With the RPA on the spins' coupling (on r²SCAN+U's orbitals), we obtain for Rb2SrMn4P4 in I4/mmm a RPA energy difference ΔE = E(AFM) − E(FM) of -475 meV per magnetic atom.
With the RPA on the spins' coupling (on r²SCAN+U's orbitals), we obtain for ReFeLaSrO6 in P4/mmm, #123 a RPA energy difference ΔE = E(AFM) − E(FM) of -379 meV per magnetic atom.
With the RPA on the spins' coupling (on r²SCAN+U's orbitals), we obtain for copper(I) ferrite in P4_12_12, #92 a RPA energy difference ΔE = E(AFM) − E(FM) of -237 meV per magnetic atom and a J_RPA for the M–X–M superexchange path of -59.2 meV.
Calculations on Fe2CuCl6 in Cc, #9 with the RPA on the spins' coupling (on r²SCAN+U's orbitals) yield a RPA energy difference ΔE = E(AFM) − E(FM) of -9 meV per magnetic atom.
With the RPA on the spins' coupling (on r²SCAN+U's orbitals), we obtain for CrSbF10 in P2_1/c, #14 (remark: too small to rank the orders) a RPA energy difference ΔE = E(AFM) − E(FM) of 0.0 meV per magnetic atom and an energy gain of the best antiparallel spin arrangement over parallel alignment in the random phase approximation of 0.0 meV per magnetic atom.
With the RPA on the spins' coupling (on r²SCAN+U's orbitals), we obtain for lanthanum nickel manganese oxide in Cc, #9 a RPA energy difference ΔE = E(AFM) − E(FM) of -45 meV per magnetic atom.
With the RPA on the spins' coupling (on r²SCAN+U's orbitals), we obtain for BaCoF4 in Cmc21 a RPA energy difference ΔE = E(AFM) − E(FM) of -16 meV per magnetic atom.
Calculations on CrCoF7 in P1, #1 with the RPA on the spins' coupling (on r²SCAN+U's orbitals) yield a RPA energy difference ΔE = E(AFM) − E(FM) of -47 meV per magnetic atom.
With the RPA on the spins' coupling (on r²SCAN+U's orbitals), we obtain for CuCaO2 in C2/m, #12 (remark: too small to rank the orders) a RPA energy difference ΔE = E(AFM) − E(FM) of -1 meV per magnetic atom.
Calculations on Cr3CaRb3CsBr6Cl6 in R-3, #148 with the RPA on the spins' coupling (on r²SCAN+U's orbitals) yield a RPA energy difference ΔE = E(AFM) − E(FM) of 26 meV per magnetic atom and a J_RPA for the M–X–M superexchange path of 19.3 meV.
With the RPA on the spins' coupling (on r²SCAN+U's orbitals), we obtain for Mo5Cr2LuO12 in R3, #146 a RPA energy difference ΔE = E(AFM) − E(FM) of -291 meV per magnetic atom.
Calculations on CoMoTeO6 in P21212 with the RPA on the spins' coupling (on r²SCAN+U's orbitals) yield a RPA energy difference ΔE = E(AFM) − E(FM) of -10 meV per magnetic atom and a J_RPA for the M–X–M superexchange path of -2.6 meV.
Calculations on V7NbTe8 in P-3m1, #164 with the RPA on the spins' coupling (on r²SCAN+U's orbitals) yield a RPA energy difference ΔE = E(AFM) − E(FM) of -258 meV per magnetic atom.
With the RPA on the spins' coupling (on r²SCAN+U's orbitals), we obtain for TcMnO3 in R-3, #148 a RPA energy difference ΔE = E(AFM) − E(FM) of -168 meV per magnetic atom.
With the RPA on the spins' coupling (on r²SCAN+U's orbitals), we obtain for WVSrBaO6 in R-3, #148 a RPA energy difference ΔE = E(AFM) − E(FM) of -197 meV per magnetic atom.
Calculations on Cr2Sr3O6 in I4/mmm, #139 with the RPA on the spins' coupling (on r²SCAN+U's orbitals) (remark: too small to rank the orders) yield a RPA energy difference ΔE = E(AFM) − E(FM) of -1 meV per magnetic atom.